When charge-compensated Al/Y co-doped polar orthorhombic HfO2 (Pca2_1) with Al on 3.12% and Y on 3.12% of cation sites and vacancies on 1.56% of O sites (stress-free cell, one SQS of composition Hf30AlYO63, uniform +P to -P reversal, polar ↔ spacer layers) is calculated with r²SCAN+rVV10 (remark: another path to the same state is lower), the V‡ per cation site is 35.26 Å^3 and the calculated electronic band gap (at the transition state) is 4.30 eV. We ran harmonic transition-state theory on optB88-vdW//rev-vdW-DF2 on the reaction NH* → H* + N* on Ir(211) precovered with 9.1 NH per nm² (1.09 nm² cell) (remark: the same calculation in rev-vdW-DF2 missed its lab check on clean surfaces' barriers; the layer rearranges into a higher form than its reference, and a lower one may exist; the barrier may be too high, as the path starts above the reactants' lowest state) and found that its log10(k_rev/s⁻¹) at 300 °C, per site at unit coverages is 6.6. We ran r²SCAN+rVV10//rev-vdW-DF2 on the reaction Ru(chd)(CO)3* → Ru(cyclo[CH2CHCHCHCHCH])(CO)3* + H* on Al-terminated RuAl(100) precovered with 22.3 Ru per nm² (1.61 nm² cell, chd: 1,3-cyclohexadiene) (remark: the same calculation in rev-vdW-DF2 missed its lab check on clean surfaces' barriers; the surface itself rearranges; may include the slab's own magnetism; the layer rearranges into a higher form than its reference, and a lower one may exist; an adsorbate's ring lies on the surface, and has nearly left its metal; it may split as it lands; the program warned about an electronic state; the search may have missed a lower arrangement of the layer; further bonds break past the saddle) and found that its transition-state energy relative to the adsorbed reactant is 0.29 eV. When ferroelectric orthorhombic (Pca2_1) Hf0.5Zr0.5O2(111) sandwiched between short-circuited Pt(111) electrodes (10 cation planes in the ordered alloy film, lattice mismatch taken up by straining the fcc platinum, sharp-interface monodomain model, polarization relative to the cubic fluorite parent) is calculated with r²SCAN+rVV10 (remark: not checked against measurements; an electrode reconstructed), the fraction of the bulk out-of-plane polarization retained at the center of the film is 100 %. When solid K4(OSiMe3)4 (molecular crystal, space group F-43c, Z = 2 in the primitive cell) is calculated with r²SCAN-D4//rev-vdW-DF2 (remark: the same calculation in rev-vdW-DF2 missed its lab check on differences between like compounds; melting and decomposition are ignored; this method overstates metal-organics' vapor pressures, on average over tenfold), the vapour pressure at 25 °C expressed as log₁₀(p/Pa) is -8.1, the vapour pressure at 175 °C expressed as log₁₀(p/Pa) is 1.8, the vapour pressure at 225 °C expressed as log₁₀(p/Pa) is 3.8, the vapour pressure at 275 °C expressed as log₁₀(p/Pa) is 5.4 and the T_sub at a vapor pressure of 1 Torr is 455 K. When the reaction O-Pd(acac)* + HCOOH → O-Pd(O2CH)* + Hacac (co-reactant's ligand exchange; following O-H* + Pd(acac)2 → O-Pd(acac)* + Hacac; the grafted Pd is bonded to one O and one OH of the surface) on low-cristobalite SiO2(101) carrying 4.9 single (Q³) SiOH groups per 100 Å² (1.63 nm² surface cell) is calculated with rev-vdW-DF2//r²SCAN+rVV10 (remark: r2SCAN+rVV10 missed its lab check on barriers; other bonds change too), the overall energy barrier including desorption (largest rise from any state to a subsequent one) is 1.89 eV. We ran DFT (r2SCAN) on Bi on the Ga site in β-Ga2O3 [C2/m] (Ga site in a shell of 6 O, mean radius 2.00 Å, charge states +2 and +1 with net moments of 0 μB and 1 μB respectively) (remark: the host also self-traps holes; such barriers missed their lab check, and real ones can be far lower) and found that its classical activation energy for hole capture at charge +1, from the CC diagram is 0.00 eV and its Marcus-theory energy barrier to hole capture, initial charge +1 is 0.00 eV. When the reaction B(C2H5)2* → BH(C2H5)* + C2H4(g) (β-hydride elimination; the group's β H atom goes to the B atom that bore the alkyl) at the two atoms of one dimer (Ge-B(C2H5)2 and Ge-H) on otherwise hydrogen-terminated Ge(001) 2x1 surface (surface cell area 2.56 nm²) is calculated with RPBE//r²SCAN+rVV10 (remark: not checked against measurements; a lower path may exist; no saddle was found), the activation energy barrier (Ea) is 1.17 eV. We ran DFT (r2SCAN) on an O atom (bonded to 1 In and 3 Zn; 3.91 Å from the defect) at interstitial H (charge +1; as a hydroxyl; nearest metals Zn at 2.3 Å, Zn at 2.4 Å, Zn at 2.6 Å, Zn at 2.7 Å and Zn at 2.8 Å) in In-Zn-O in the amorphous phase (In:Zn at. ratio 1:5) (remark: such values missed their lab check; a learned potential made the glass; includes a lasting rearrangement of the glass) and found that its NQCC C_Q for ¹⁷O is -3.05 MHz and its electric-field-gradient (EFG) asymmetry η is 0.86. When the etch step *ZrF4 + HF(g) → *ZrF4-F + H (on 1 O) (HF splitting its H-F bond) on fluorinated monoclinic-phase ZrO2(-111), surface F density 18.0 nm⁻² (initial Zr coordination: O at 1.97, O at 1.99, O at 2.24, F at 2.02, F at 2.07, F at 2.16, F at 2.36 Å, lateral cell area 1.33 nm²) is calculated with r²SCAN+rVV10 (remark: not checked against measurements; an adsorbed atom ends beneath the surface; other bonds change too; the surface is metastable, as it has a lower form), the ΔE_min of the same dissociation, separated reactants → lowest product found, any bonding is 0.02 eV. We ran rev-vdW-DF2 on the dissociation of adsorbed SiHC(CH3)(NCH3)2 into adsorbed SiC(CH3)(NCH3)2 and H on Ni/Si-terminated NiSi(010) (b < a < c setting) (remark: the surface itself rearranges) and found that its Si-H bond length in the transition state (breaking bond) is 1.82 Å, its imaginary frequency of the transition state (magnitude, rigid slab) is 398 1/cm, its Bader charge on the adsorbate in the transition state (net) is -1.15 e and its zero-point energy correction to the forward activation energy is -0.04 eV. When the aqueous cleavage of the Ta-N bond of TaO(OH)2-NHTaO(OH)2 (a cluster model of the oxidised surface of a nitride of Ta) by HO2⁻ (keeping its O-O bond) (3 further explicit waters, etchant at 1 mol/L, a path on which the metal first binds the new group) is calculated with LC-ωPBE-D3(BJ)/SMD//B3LYP-D4 (remark: this method missed its lab check; includes the metal's uptake of water; the metal may hold too few waters; forms with a further bridge, which can be much lower, were left out), the Gibbs free energy change at 25 °C on going from the separated reactants to transition state 4 (breaking of the Ta-N bond) is -144.2 kJ mol⁻¹ and the ΔG of the product complex vs. separated reactants (25 °C) is -213.0 kJ mol⁻¹. We ran DFT (r2SCAN) on intragranular diffusion of Re in bulk Ru (remark: this method missed its lab check) and found that its sum of migration energy and any defect formation energy is 5.30 eV. We ran HSE06 on r²SCAN geometries on C-doped BAs (F-43m, 5.7×10²⁰ cm⁻³, 1.56% of B sites substituted) (without spin-orbit coupling, periodic arrangement of neutral dopant atoms, undoped bulk r2SCAN cell dimensions) (remark: not checked against measurements) and found that its calculated undoped host band gap is 1.826 eV. We ran PBEsol ΔSCF on HSE06 geometries on a Si atom (bonded to 3 O at 1.62 to 1.64 Å and 1 Si at 2.46 Å; 1.4 Å from the defect's centre; 3.1 Å into the amorphous SiO2 from the interface) at an O vacancy (charge 0; 1.8 Å into the amorphous SiO2 from the interface) in a stack of SiO2/Si0.75Ge0.25(001) strained to Si (remark: atoms' shifts narrowly missed their lab check; one small model of the interface; the alloy is an ordered stand-in; the frozen core made Si's shifts 12% too large in test molecules; includes this model's interface dipole) and found that its Si 2p binding energy minus its average over interior sites of the Si0.75Ge0.25 without the defect is 2.63 eV, its initial-state contribution to the Si 2p core-level shift relative to the mean line position inside defect-free Si0.75Ge0.25 is 1.30 eV and its total Si 2p BE shift minus its initial-state part (ref. mean line inside defect-free Si0.75Ge0.25) is 1.33 eV. We ran PBEsol on r²SCAN geometries on Sn-for-Ru substitution in amorphous Ru80P20 (mean value over the sites sampled) (remark: not checked against measurements; a learned potential made the glass) and found that its substitution energy with bulk Sn and bulk Ru as reference states is 0.05 eV.